Calculated properties

When trigonal SbTe2 in P-3m1, No. 164 (element: Sb) is calculated with DFT-r2SCAN, the range of ¹²¹Sb isomer shifts across sites is 0.00 mm/s and the nuclear quadrupole coupling constant (NQCC) of ¹²¹Sb is 0.31 mm/s.